- 4H-carborundum (No. 186), N_C–S_C, 4H polytype, charge 0, spin 1/2, on the hexagonal site of C and the quasi-cubic site of C, about Cs symmetry, nucleus: C with 4 Si at 1.88 to 1.89 Å, 3.56 Å from the atom with the most spin, mean of 2 alike: hybrid DFT (HSE06) (remark: probably depends on the cell's size) ¹³C hyperfine tensor eigenvalue with the smallest absolute value 26.8 MHz, principal ¹³C hyperfine coupling constant of intermediate magnitude 27.0 MHz, largest-magnitude principal component of the carbon-13 HFC tensor 27.7 MHz, core contribution to A_iso(¹³C) 0.74 MHz